Simulation summary

Ag6ScZn5 in Cmmm / DFT (r2SCAN) / colour CIELAB (L*): 87 / colour CIELAB (a*): 1 / colour CIELAB (b*): 2 / colour CIELAB (C*): 2
ScPdP in P21/m / DFT (r2SCAN) / colour CIELAB (L*): 75 / colour CIELAB (a*): -1 / colour CIELAB (b*): 0.00 / colour CIELAB (C*): 1
HoRhSn in P-62m / DFT (r2SCAN) / colour CIELAB (L*): 74 / colour CIELAB (a*): -3 / colour CIELAB (b*): 0.00 / colour CIELAB (C*): 3
As2Cu2Sr in P4/nmm / DFT (r2SCAN) / colour CIELAB (L*): 61 / colour CIELAB (a*): 5 / colour CIELAB (b*): -11 / colour CIELAB (C*): 12
NiRhTa2 in I4/mmm / DFT (r2SCAN) / colour CIELAB (L*): 84 / colour CIELAB (a*): -2 / colour CIELAB (b*): 7 / colour CIELAB (C*): 8
La2PdAg in P21/m / DFT (r2SCAN) / colour CIELAB (L*): 74 / colour CIELAB (a*): 2 / colour CIELAB (b*): 5 / colour CIELAB (C*): 5
AsPt5Zr in P4/mmm / DFT (r2SCAN) / colour CIELAB (L*): 80 / colour CIELAB (a*): 0.00 / colour CIELAB (b*): -4 / colour CIELAB (C*): 4
Ni9SbZr2 in P4/mmm / DFT (r2SCAN) / colour CIELAB (L*): 81 / colour CIELAB (a*): 5 / colour CIELAB (b*): 2 / colour CIELAB (C*): 5
Sc6Si2SeS3 in C2/m / DFT (r2SCAN) / colour CIELAB (L*): 69 / colour CIELAB (a*): -1 / colour CIELAB (b*): 5 / colour CIELAB (C*): 5
GaMgSn in P-1 / DFT (r2SCAN) / colour CIELAB (L*): 89 / colour CIELAB (a*): -1 / colour CIELAB (b*): 5 / colour CIELAB (C*): 5
Pd9Sn2Sb in P4/mmm / DFT (r2SCAN) / colour CIELAB (L*): 85 / colour CIELAB (a*): 1 / colour CIELAB (b*): 2 / colour CIELAB (C*): 3
AuC2Hf4Sb in P-6m2 / DFT (r2SCAN) / colour CIELAB (L*): 78 / colour CIELAB (a*): 1 / colour CIELAB (b*): 14 / colour CIELAB (C*): 14
Ge2O7ThYb in C2 / DFT (r2SCAN) / colour CIELAB (L*): 32 / colour CIELAB (a*): 6 / colour CIELAB (b*): -2 / colour CIELAB (C*): 7
NiAs-type CrSb in P6_3/mmc / DFT (r2SCAN) / colour CIELAB (L*): 76 / colour CIELAB (a*): -2 / colour CIELAB (b*): 2 / colour CIELAB (C*): 3
CaCuPtSi2 in I-4m2 / DFT (r2SCAN) / colour CIELAB (L*): 74 / colour CIELAB (a*): 7 / colour CIELAB (b*): 12 / colour CIELAB (C*): 14
BiGe2Sr2 in Cmmm / r²SCAN+rVV10 / colour CIELAB (L*): 69 / colour CIELAB (a*): -1 / colour CIELAB (b*): -7 / colour CIELAB (C*): 7